{"compound": "Zr2Hf3C2N3", "space_group": "C2/m", "method": "TM", "mean density of states in a window of roughly ±0.4 eV centred on EF [states/eV per atom]": 0.225}
{"compound": "CuGaOS", "space_group": "P21/c", "system": "(001) surface, 14.7 Å film", "method": "GGA-PBEsol", "calculated direct gap Eg,dir [eV]": 0.652}